formula & case & theory & remark & result \\
\hline
O interstitial in 3:1:1 (In:Ga:Zn) amorphous In-Ga-Zn oxide & mean of the values at the individual sites & r2SCAN + transition-state theory & a learned potential made the glass; not checked against measurements; it may sooner change its charge at most sites; a lower hop is often missed & log10 of the lowest-barrier jump rate of the surplus oxide ion, s⁻¹, charge state -2, T = 100 °C 1.0; log10 of the lowest-barrier jump rate of the surplus oxide ion, s⁻¹, charge state -2, T = 250 °C 4.5; log10 of the lowest-barrier jump rate of the surplus oxide ion, s⁻¹, charge state -2, T = 400 °C 6.4 \\
O-vacancy defect in an a-Sn-Zn-O film composition of Sn:Zn = 1:2 (atomic) & mean of the values at the individual sites & r2SCAN + transition-state theory & a learned potential made the glass; not checked against measurements & log10 of the vacancy hop rate (s⁻¹), lowest-barrier hop, charge state +2, 100 °C 6.4; log10 of the vacancy hop rate (s⁻¹), lowest-barrier hop, charge state +2, 250 °C 8.3; log10 of the vacancy hop rate (s⁻¹), lowest-barrier hop, charge state +2, 400 °C 9.3 \\
interstitial O in amorphous In-Ga-Zn oxide (In:Ga:Zn = 1:1:2) & mean over sites & HISS + transition-state theory with r2SCAN prefactors & a learned potential made the glass; not checked against measurements; it may sooner change its charge at most sites; a lower hop is often missed & log10 of the O-O bond-switching rate per second to another O pair over the lowest barrier, charge 0, T = 100 °C -10.7; log10 of the O-O bond-switching rate per second to another O pair over the lowest barrier, charge 0, T = 250 °C -3.9; log10 of the O-O bond-switching rate per second to another O pair over the lowest barrier, charge 0, T = 400 °C -0.1 \\
molecular H$_{2}$ at an interstitial site in a-Ga-Zn-O (Ga:Zn atomic ratio 1:5) & averaged over void-adjacent sites & r2SCAN + transition-state theory & a learned potential made the glass; not checked against measurements & log10 of the hop frequency (s⁻¹) of H$_{2}$ over its lowest migration barrier at 100 °C, q = 0 0.4; log10 of the hop frequency (s⁻¹) of H$_{2}$ over its lowest migration barrier at 250 °C, q = 0 3.7; log10 of the hop frequency (s⁻¹) of H$_{2}$ over its lowest migration barrier at 400 °C, q = 0 5.6 \\
an O vacancy in amorphous In-Zn oxide (In:Zn = 1:3) & mean over sites & DD-PBE0 + transition-state theory with r2SCAN prefactors & a learned potential made the glass; not checked against measurements; only 14 of 28 sites gave a value; in r2SCAN it would probably ionise first at most sites; a larger cell would probably lower r2SCAN's barrier at most sites & log10 of the vacancy hop rate (s⁻¹), lowest-barrier hop, charge state 0, 250 °C -0.5 \\
missing oxygen atom in a low-density amorphous InGaZnO$_{4}$ network of 4.75 g/cm³ & mean of the values at the individual sites & HISS + transition-state theory with r2SCAN prefactors & a learned potential made the glass; not checked against measurements & log10 of the vacancy hop rate (s⁻¹), lowest-barrier hop, charge state +2, 100 °C 2.2; log10 of the vacancy hop rate (s⁻¹), lowest-barrier hop, charge state +2, 250 °C 5.3; log10 of the vacancy hop rate (s⁻¹), lowest-barrier hop, charge state +2, 400 °C 7.0 \\
H at an interstitial site in amorphous Ga-Zn oxide (Ga:Zn = 1:1 at. ratio) & mean of the values at the individual sites & HSE06 + transition-state theory with r2SCAN prefactors & a learned potential made the glass; not checked against measurements; in r2SCAN it would probably ionise first at some sites; a larger cell would probably lower r2SCAN's barrier at some sites & log10(k/s⁻¹) for the lowest-barrier M–H → hydroxyl conversion at 250 °C, q = -1 0.7 \\
an interstitial N2 molecule in amorphous In-Ga-Zn oxide (In:Ga:Zn = 4:2:3) & mean over sites beside voids & HSE06 (relaxed in HSE06) + transition-state theory with r2SCAN prefactors & a learned potential made the glass; not checked against measurements; a lower hop is often missed; one hop doesn't show how mobile it is & log10 of the hop frequency (s⁻¹) of N$_{2}$ over its lowest migration barrier at 100 °C, q = 0 -13.4; log10 of the hop frequency (s⁻¹) of N$_{2}$ over its lowest migration barrier at 250 °C, q = 0 -6.0; log10 of the hop frequency (s⁻¹) of N$_{2}$ over its lowest migration barrier at 400 °C, q = 0 -1.8 \\